DFT results

Within LC-ωPBE-D3(BJ)/SMD//B3LYP-D4, the F⁻-promoted hydrolytic rupture of the silicon–silicon bond in a SiH2(SiH3)-SiH3 cluster representing silicon in aqueous medium (explicit solvation by 3 extra waters, 1 molar etchant, direct channel, not via an adduct) (remark: this method missed its lab check; the change with temperature is unreliable; rough, as its top isn't a saddle) is found to have a log10 of the Eyring rate constant per bond (s⁻¹) at 80 °C and 1 M etchant of -7.4. Ge cluster model Ge(OH)3-GeH3 undergoing Ge-Ge oxidation by HO2⁻ in water (reactants plus 3 explicit H2O, etchant conc. 1 M, multistep oxidative route) was studied in r2SCAN-D4/SMD//B3LYP-D4 (remark: this method missed its lab check; the change with temperature is unreliable; ωB97M-V's barriers for Ge and SiGe are far above those from measured etch rates), where its log10 of the Eyring rate constant per bond (s⁻¹) at 80 °C and 1 M etchant equals 7.9. the attack of HCl(aq) that breaks the Si–N bond of Si(OH)3-NH2 (a cluster representing silicon nitride) (associative reaction path, 1 M etchant as a preformed complex, 3 added explicit waters) was studied in PBE0-D3(BJ)/SMD//B3LYP-D4 (remark: this method missed its lab check; the change with temperature is unreliable; ωB97M-V's Si-N barriers are far below those from measured etch rates), where its log10 k (Eyring, per bond, k in s⁻¹, 80 °C, 1 M preassociated etchant) equals 4.9. Within ωB97M-V/C-PCM//B3LYP-D4, Si–Cl bond scission in SiCl(OH)2-Cl by F⁻(aq) (extra explicit waters: 3, etchant: 1 M, mechanism: associative) (remark: this method missed its lab check; the change with temperature is unreliable) is found to have a log10 of the Eyring rate constant per bond (s⁻¹) at 80 °C and 1 M etchant of 8.2. the aqueous cleavage of the In-O bond of In(OH)2(H2O)-OIn(OH)2(H2O) (a cluster model of In2O3) by HF with H3O⁺ (3 further explicit waters, etchant at 1 mol/L, its parts already together, a path on which the metal first binds the new group) was studied in PBE0-D3(BJ)/SMD//B3LYP-D4 (remark: this method missed its lab check; the change with temperature is unreliable; the metal has fewer neighbors than in many solids, so may react far more easily than its film; the metal may hold too few waters; ωB97M-V's barriers on metals are below measured ones; forms with a further bridge, which can be much lower, were left out), where its log10 k (Eyring, per bond, k in s⁻¹, 80 °C, 1 M preassociated etchant) equals 5.1. HF attack on Si(OH)3-OH in water with cleavage of the Si-O bond (extra explicit waters: 3, etchant: 1 M, mechanism: associative) was studied in r2SCAN-D4/SMD//B3LYP-D4 (remark: this method missed its lab check; the change with temperature is unreliable), where its log10 of the Eyring rate constant per bond (s⁻¹) at 80 °C and 1 M etchant equals 2.8. Within ωB97M-V/C-PCM//B3LYP-D4, the aqueous cleavage of the Si-Ge bond of SiH2(OH)-GeH3 (a cluster model of SiGe) by HF2⁻ (3 further explicit waters, etchant at 1 mol/L, associative path) (remark: this method missed its lab check; the change with temperature is unreliable; ωB97M-V's barriers for Ge and SiGe are far above those from measured etch rates) is found to have a log10 of the Eyring rate constant per bond (s⁻¹) at 80 °C and 1 M etchant of 3.8. the aqueous cleavage of the Si-O bond of Si(CH(CH3)2)(OH)2-OSiH3 (a cluster model of a low-k film or a silane's monolayer) by HF2⁻ (extra explicit waters: 3, etchant: 1 M, mechanism: associative) was studied in LC-ωPBE-D3(BJ)/SMD//B3LYP-D4 (remark: this method missed its lab check; the change with temperature is unreliable), where its log10 of the Eyring rate constant per bond (s⁻¹) at 80 °C and 1 M etchant equals 0.4. Within PBE0-D3(BJ)/SMD//B3LYP-D4, the aqueous cleavage of the Si-O bond of Si(OSiH3)2(CH3)-OSiH3 (a cluster model of a low-k organosilicate) by water (helped by HF) (3 further explicit waters, etchant at 1 mol/L, direct path with no adduct) (remark: this method missed its lab check; the change with temperature is unreliable) is found to have a log10 of the Eyring rate constant per bond (s⁻¹) at 80 °C and 1 M etchant of -4.2. Within LC-ωPBE-D3(BJ)/SMD//B3LYP-D4, Si nitride Si-N bond cleavage by OH⁻ (Si(OH)3-NHSiF3 cluster, aqueous phase) (extra explicit waters: 3, etchant: 1 M, mechanism: associative) (remark: this method missed its lab check; the change with temperature is unreliable; a lower path may exist; ωB97M-V's Si-N barriers are far below those from measured etch rates) is found to have a log10 of the Eyring rate constant per bond (s⁻¹) at 80 °C and 1 M etchant of 0.3. Within PBE0-D3(BJ)/SMD//B3LYP-D4, the aqueous cleavage of the Ga-O bond of [Ga(OH)3-OSi(OH)3]⁻ (a cluster model of a silicate of Ga) by H2O2 (keeping its O-O bond) (extra explicit waters: 3, etchant: 1 M, path: new group binds to the metal first) (remark: this method missed its lab check; the change with temperature is unreliable; the metal has fewer neighbors than in many solids, so may react far more easily than its film; the metal may hold too few waters; ωB97M-V's barriers on metals are below measured ones; forms with a further bridge, which can be much lower, were left out) is found to have a log10 of the Eyring rate constant per bond (s⁻¹) at 80 °C and 1 M etchant of 2.4. Within ωB97M-V/C-PCM//B3LYP-D4, the aqueous cleavage of the Si-Si bond of Si(OSiH3)(SiH3)(OH)-SiH3 (a cluster model of silicon with oxygen) by OH⁻ (extra explicit waters: 3, etchant: 1 M, mechanism: associative) (remark: this method missed its lab check; the change with temperature is unreliable) is found to have a log10 of the Eyring rate constant per bond (s⁻¹) at 80 °C and 1 M etchant of 5.6. Within r2SCAN-D4/SMD//B3LYP-D4, HF-induced splitting of Si(OSiH3)F2-OSiH3 (SiO2 model cluster) at its Si–O bond with H3O⁺ as co-reactant under aqueous conditions (associative reaction path, 1 M etchant as a preformed complex, 3 added explicit waters) (remark: this method missed its lab check; the change with temperature is unreliable) is found to have a log10 k (Eyring, per bond, k in s⁻¹, 80 °C, 1 M preassociated etchant) of 3.9. Sc–O bond cleavage in Sc(OH)F(H2O)-OSc(OH)2(H2O) (a cluster model of Sc2O3) by F⁻ in aqueous solution (extra explicit waters: 3, etchant: 1 M, path: new group binds to the metal first) was studied in PBE0-D3(BJ)/SMD//B3LYP-D4 (remark: this method missed its lab check; the change with temperature is unreliable; the metal has fewer neighbors than in many solids, so may react far more easily than its film; the metal may hold too few waters; ωB97M-V's barriers on metals are below measured ones; forms with a further bridge, which can be much lower, were left out), where its log10 of the Eyring rate constant per bond (s⁻¹) at 80 °C and 1 M etchant equals 6.0. H2F3⁻-induced splitting of Si(OSiH3)3-OH (SiO2 model cluster) at its Si–O bond under aqueous conditions (extra explicit waters: 3, etchant: 1 M, mechanism: associative) was studied in PBE0-D3(BJ)/SMD//B3LYP-D4 (remark: this method missed its lab check; the change with temperature is unreliable), where its log10 of the Eyring rate constant per bond (s⁻¹) at 80 °C and 1 M etchant equals 2.1. the aqueous cleavage of the Ge-Ge bond of GeF3-GeH3 (a cluster model of germanium) by OH⁻ (3 further explicit waters, etchant at 1 mol/L, associative path) was studied in LC-ωPBE-D3(BJ)/SMD//B3LYP-D4 (remark: this method missed its lab check; the change with temperature is unreliable; ωB97M-V's barriers for Ge and SiGe are far above those from measured etch rates), where its log10 of the Eyring rate constant per bond (s⁻¹) at 80 °C and 1 M etchant equals -9.1. Within r2SCAN-D4/SMD//B3LYP-D4, HCl-induced splitting of VO(OH)2-OVO(OH)2 (V2O5 model cluster) at its V–O bond under aqueous conditions (3 additional explicit water molecules, 1 M preassociated etchant, incoming ligand binds to the metal first) (remark: this method missed its lab check; the change with temperature is unreliable; the metal has fewer neighbors than in many solids, so may react far more easily than its film; the metal may hold too few waters; ωB97M-V's barriers on metals are below measured ones; forms with a further bridge, which can be much lower, were left out) is found to have a log10 k (Eyring, per bond, k in s⁻¹, 80 °C, 1 M preassociated etchant) of 3.8. Within PBE0-D3(BJ)/SMD//B3LYP-D4, the rupture of the Si–N bond of Si(OH)3-NH2 (a molecular model of silicon nitride) by the HF2⁻ anion together with the NH4⁺ cation in water (associative reaction path, 1 M etchant as a preformed complex, 3 added explicit waters) (remark: this method missed its lab check; the change with temperature is unreliable; ωB97M-V's Si-N barriers are far below those from measured etch rates) is found to have a log10 k (Eyring, per bond, k in s⁻¹, 80 °C, 1 M preassociated etchant) of 8.5. Within DLPNO-CCSD(T)/CBS//B3LYP-D4 plus ωB97M-V/SMD solvation, Si nitride Si-N bond cleavage by HF2⁻ (Si(OH)3-NHSiH3 cluster, aqueous phase) (extra explicit waters: 3, etchant: 1 M, mechanism: associative) (remark: this method missed its lab check; the change with temperature is unreliable; ωB97M-V's Si-N barriers are far below those from measured etch rates) is found to have a log10 of the Eyring rate constant per bond (s⁻¹) at 80 °C and 1 M etchant of 1.5. Within LC-ωPBE-D3(BJ)/SMD//B3LYP-D4, the aqueous cleavage of the Si-N bond of Si(OH)3-NH2 (a cluster model of silicon nitride) by water (helped by HF) (3 further explicit waters, etchant at 1 mol/L, associative path) (remark: this method missed its lab check; the change with temperature is unreliable; another path, with a much lower barrier, may be taken instead; ωB97M-V's Si-N barriers are far below those from measured etch rates) is found to have a log10 of the Eyring rate constant per bond (s⁻¹) at 80 °C and 1 M etchant of 8.7. Within r2SCAN-D4/SMD//B3LYP-D4, cleavage of the Si–O bond in Si(OSiH3)(CH3)2-OSiH3, a molecular model of low-k organosilicate glass, by the F⁻ ion in water (explicit solvation by 3 extra waters, 1 molar etchant, direct channel, not via an adduct) (remark: this method missed its lab check; the change with temperature is unreliable; a lower path may exist) is found to have a log10 of the Eyring rate constant per bond (s⁻¹) at 80 °C and 1 M etchant of -5.8. the aqueous cleavage of the Si-O bond of Si(OSiH3)2(OCH3)-OSiH3 (a cluster model of SiO2) by OH⁻ (3 further explicit waters, etchant at 1 mol/L, associative path) was studied in ωB97M-V/C-PCM//B3LYP-D4 (remark: this method missed its lab check; the change with temperature is unreliable), where its log10 of the Eyring rate constant per bond (s⁻¹) at 80 °C and 1 M etchant equals 3.5. the aqueous cleavage of the Si-Si bond of SiH-Si across the dimer of a nine-atom cage cut from Si(100) and capped with H (a cluster model of silicon) by HF (explicit solvation by 3 extra waters, 1 molar etchant, direct channel, not via an adduct) was studied in ωB97M-V/C-PCM//B3LYP-D4 (remark: this method missed its lab check; the change with temperature is unreliable; rough, as its top isn't a saddle), where its log10 of the Eyring rate constant per bond (s⁻¹) at 80 °C and 1 M etchant equals -4.8. Within ωB97M-V/C-PCM//B3LYP-D4, the aqueous oxidation of the Si-C bond of Si(OH)3-CH3 (a cluster model of a low-k organosilicate) by HO2⁻ (reactants plus 3 explicit H2O, etchant conc. 1 M, multistep oxidative route) (remark: this method missed its lab check; the change with temperature is unreliable; probably too high, as this functional overestimates saddles with a long O-O bond) is found to have a log10 of the Eyring rate constant per bond (s⁻¹) at 80 °C and 1 M etchant of -6.0. Within r2SCAN-D4/SMD//B3LYP-D4, the aqueous oxidation of the Si-Si bond of SiH2-Si on an edge of a ten-atom cage cut from silicon and capped with H, as on a (100) face (a cluster model of silicon) by peracetic acid (one-step oxidation pathway at c_etchant = 1 M, model with 3 additional explicit H₂O) (remark: this method missed its lab check; the change with temperature is unreliable) is found to have a log10 of the Eyring rate constant per bond (s⁻¹) at 80 °C and 1 M etchant of 0.1. Ge cluster model GeH(GeH3)F-GeH3 undergoing Ge-Ge oxidation by HO2⁻ in water (reactants plus 3 explicit H2O, etchant conc. 1 M, multistep oxidative route) was studied in LC-ωPBE-D3(BJ)/SMD//B3LYP-D4 (remark: this method missed its lab check; the change with temperature is unreliable; ωB97M-V's barriers for Ge and SiGe are far above those from measured etch rates), where its log10 of the Eyring rate constant per bond (s⁻¹) at 80 °C and 1 M etchant equals -3.9. Within LC-ωPBE-D3(BJ)/SMD//B3LYP-D4, Si–H bond scission by OH⁻(aq) in the SiGe model cluster Si(GeH3)(SiH3)2–H (extra explicit waters: 3, etchant: 1 M, mechanism: associative) (remark: this method missed its lab check; the change with temperature is unreliable) is found to have a log10 of the Eyring rate constant per bond (s⁻¹) at 80 °C and 1 M etchant of -1.7. the aqueous oxidation of the Ge-Si bond of GeF3-SiH3 (a cluster model of SiGe) by HO2⁻ (3 further explicit waters, etchant at 1 mol/L, multistep oxidation) was studied in PBE0-D3(BJ)/SMD//B3LYP-D4 (remark: this method missed its lab check; the change with temperature is unreliable; ωB97M-V's barriers for Ge and SiGe are far above those from measured etch rates), where its log10 of the Eyring rate constant per bond (s⁻¹) at 80 °C and 1 M etchant equals 4.5. the aqueous cleavage of the Si-C bond of Si(OH)3-CH2SiH3 (a cluster model of SiC or SiCO) by HF (2 further explicit waters, etchant at 1 mol/L, dissociative path) was studied in PBE0-D3(BJ)/SMD//B3LYP-D4 (remark: this method missed its lab check; the change with temperature is unreliable), where its log10 of the Eyring rate constant per bond (s⁻¹) at 80 °C and 1 M etchant equals -11.2. the aqueous cleavage of the Si-N bond of Si(NH2)3-NHSiH3 (a cluster model of silicon nitride) by HO2⁻ (keeping its O-O bond) (extra explicit waters: 3, etchant: 1 M, mechanism: associative) was studied in ωB97M-V/C-PCM//B3LYP-D4 (remark: this method missed its lab check; the change with temperature is unreliable; ωB97M-V's Si-N barriers are far below those from measured etch rates), where its log10 of the Eyring rate constant per bond (s⁻¹) at 80 °C and 1 M etchant equals 1.1. Within ωB97M-V/C-PCM//B3LYP-D4, HF-induced splitting of Ge(OH)3-SnH3 (GeSn model cluster) at its Ge–Sn bond under aqueous conditions (extra explicit waters: 3, etchant: 1 M, mechanism: associative) (remark: this method missed its lab check; the change with temperature is unreliable) is found to have a log10 of the Eyring rate constant per bond (s⁻¹) at 80 °C and 1 M etchant of -8.3. Within PBE0-D3(BJ)/SMD//B3LYP-D4, HF-induced splitting of InCl2(H2O)-SbH2 (InSb model cluster) at its In–Sb bond under aqueous conditions (extra explicit waters: 3, etchant: 1 M, path: new group binds to the metal first) (remark: this method missed its lab check; the change with temperature is unreliable; the metal has fewer neighbors than in many solids, so may react far more easily than its film; the metal may hold too few waters; ωB97M-V's barriers on metals are below measured ones) is found to have a log10 of the Eyring rate constant per bond (s⁻¹) at 80 °C and 1 M etchant of -2.8.